{"formula": "Mg₂SnSiO₆", "sg": "R3", "xc": "PBE", "incompressibility [GPa]": 157}
{"formula": "Co₃NiAl₄", "sg": "R3", "xc": "PET-OMat-S (machine-learned potential)", "incompressibility [GPa]": 156}
{"formula": "LaYTe₃", "sg": "P3m1", "xc": "PBEsol", "incompressibility [GPa]": 44}
{"formula": "PrLuAgZn", "sg": "P4mm", "xc": "SevenNet-l3i5 (machine-learned potential)", "incompressibility [GPa]": 61}
{"formula": "PtCu₃Al₈", "sg": "C222", "xc": "PET-OMat-S (machine-learned potential)", "incompressibility [GPa]": 102}
{"formula": "MgHg₂N₂", "sg": "P3̄m1", "xc": "PET-OMAD-S (machine-learned potential)", "incompressibility [GPa]": 112}
{"formula": "InAs", "sg": "P63/mmc", "xc": "PBEsol", "incompressibility [GPa]": 70, "lab value": "InAs (F-43m): bulk modulus = 58.4 GPa"}
{"formula": "Al₄AsP₃", "sg": "P4̄3m", "xc": "SevenNet-0 (machine-learned potential)", "incompressibility [GPa]": 86}
{"formula": "Fe₄CoPdNi₂", "sg": "Amm2", "xc": "EAM (force field)", "incompressibility [GPa]": 140}
{"formula": "antiperovskite Ca₃PbO", "sg": "Pm3̄m", "xc": "PBEsol", "incompressibility [GPa]": 57}
{"formula": "Mo₅Cr₂", "sg": "Fmmm", "xc": "MACE-MPA-0 (machine-learned potential)", "incompressibility [GPa]": 299}
{"formula": "Hg₂CdSeTe₂", "sg": "Imm2", "xc": "Stillinger-Weber (force field)", "incompressibility [GPa]": 45}
{"formula": "fcc Co", "xc": "PBE", "incompressibility [GPa]": 224, "lab value": "bulk modulus = 187 GPa (fcc)"}
{"formula": "Pt4Bi7Sb", "sg": "R3", "xc": "PET-MAD-S 1.6 (machine-learned potential)", "incompressibility [GPa]": 92}
{"formula": "Sc₃Al₂InN₆", "sg": "C2/m", "xc": "PBEsol", "incompressibility [GPa]": 212}
{"formula": "akimotoite (MgSiO₃)", "sg": "R3̄", "xc": "PET-OMat-S (machine-learned potential)", "incompressibility [GPa]": 188, "lab value": "bulk modulus = 212 GPa (ilmenite, adiabatic)"}